First-principles data

According to GGA-PBEsol, the 180° domain wall on the (21-30) plane in wurtzite CuBr (IDB* wall with one kink per 2.5 unit cells, moving by kink propagation) (remark: not checked against measurements; the functionals may have ended in unlike forms of the wall) has a σDW of -9 mJ/m².